Calculated properties

compound & space group & system & functional & remark & γ$_{surf}$ [J/m2] \\
\hline
orthorhombic Pt$_3$Ni$_4$(010) surface & Immm & 5.4 Å thick film & r2SCAN & - & 2.3 \\
orthorhombic Sn$_4$OF$_6$(010) surface & P2$_1$2$_1$2$_1$ & 10.7 Å thick film & LAK & doubtful: it includes the strain energy of another functional's geometry & 0.2 \\
monoclinic YWN$_3$(010) surface & C2/m & 5.3 Å thick film & r²SCAN+SOC & - & 1.6 \\
Ag7Cu3 & P4/mmm & (110) surface, 6.0 Å film & optB88-vdW & doubtful: it includes the strain energy of another functional's geometry & 1.3 \\
orthorhombic Hf$_3$Ti$_2$C$_2$N$_3$(010) surface & Imm2 & 4.5 Å thick film & r²SCAN+SOC & doubtful: it includes the strain energy of another functional's geometry & 1.8 \\
monoclinic La$_4$GaSb(100) surface & C2/c & 12.3 Å thick film & MACE-MPA-0 (machine-learned potential) & - & 0.8 \\
trigonal UCu$_2$As$_2$(11$\bar{2}$0) surface & P$\bar{3}$m1 & 6.0 Å thick film & PBEsol & - & 1.2 \\
monoclinic Sr$_2$In$_3$Bi$_2$(100) surface & C2/m & 11.2 Å thick film & MS1 & doubtful: it includes the strain energy of another functional's geometry & 0.4 \\
monoclinic Tc$_2$P$_3$(100) surface & C2/m & 5.1 Å thick film & MACE-MPA-0 (machine-learned potential) & - & 0.9 \\
tetragonal Ba$_7$GaBi$_2$O$_2$(001) surface & I4/mmm & 14.4 Å thick film & SevenNet-0 (machine-learned potential) & - & 0.2 \\
orthorhombic CaLa$_2$Ni$_2$(100) surface & Cmmm & 6.2 Å thick film & N12 & - & 0.9 \\
MnP-type palladium monogermanide(110) surface & Pnma & 7.6 Å thick film & HSE06 & doubtful: it includes the strain energy of another functional's geometry & 1.3 \\
monoclinic Ag$_2$Zn$_8$Ga(100) surface & C2/m & 6.7 Å thick film & N12 & doubtful: it includes the strain energy of another functional's geometry & 1.1 \\
tetragonal DyRuAsO(100) surface & P4/nmm & 4.0 Å thick film & r2SCAN & - & 1.4 \\
Ir5InAl4 & P4/mmm & (101) surface, 8.8 Å film & PET-MAD-S 1.6 (machine-learned potential) & - & 2.6 \\
tetragonal Ag$_3$Cu$_2$(101) surface & P4/nmm & 11.2 Å thick film & HSE06 & doubtful: it includes the strain energy of another functional's geometry & 1.0 \\